oxygen vacancy with incorporated sulfur near the interface between amorphous HfO2 and the amorphous InGaZnO4 beneath it (within non-crystalline HfO2, 5.7 Å from interface no. 1) was studied in HISS (remark: one site in one model; shallow levels aren't counted; the passivant doesn't stay bonded at the defect; includes a wider rearrangement of the stack; a more oxidized form may be more stable), where its most stable charge state over the full E_F range of the a-InGaZnO4 bandgap equals 6 e.
a Ga vacancy with added 3 H near the interface of amorphous SiO2 on amorphous InGaZnO4 (within non-crystalline InGaZnO4, 2.6 Å from interface no. 1) was studied in TASK (remark: one site in one model; shallow levels aren't counted; includes a wider rearrangement of the stack), where its most stable charge state over the full E_F range of the a-InGaZnO4 bandgap equals 0.00 e.
Within HSE06, C on O's site with added H near the interface of amorphous Al2O3 on amorphous InGaZnO4 (6.9 Å into the amorphous InGaZnO4 from interface 1) (remark: one site in one model; shallow levels aren't counted; the passivant doesn't stay bonded at the defect; includes a wider rearrangement of the stack; its depth differs with its charge) is found to have a most stable charge state over the full E_F range of the a-InGaZnO4 bandgap of 7 e.